First-principles data

Formula; Symmetry; Case; Theory; Calculated energy gap [eV]
rhombohedral ordered MgSn0.5Si0.5O3; R3, rhombohedral; -; r2SCAN0; 6.6
tetragonal As2Ga4NP; I-4, tetragonal; (001) in-plane biaxial strain of +1%; PBEsol; 0.3